compound	space group	system	method	remark	result
Fe$_3$Pt$_2$Ni	C2/m	-	BLYP	doubtful: it includes the strain energy of another functional's geometry	E$_f$ -0.10 eV atom⁻¹
Cd2GeSe4	I-42m	(101) surface, 21.0 Å film	HISS	-	calculated lowest direct bandgap 2.845 eV
Hf$_{15}$B$_3$C$_2$N$_{10}$	C2/m	near configuration	rev-vdW-DF2	-	electronic density of states near the Fermi level (within about 0.4 eV) 0.225 states/eV per atom
CaPtGe	P21/c	(001) surface, 10.5 Å film	DFT-PBEsol	-	electronic density of states near the Fermi level (within about 0.2 eV) 0.598 states/eV per atom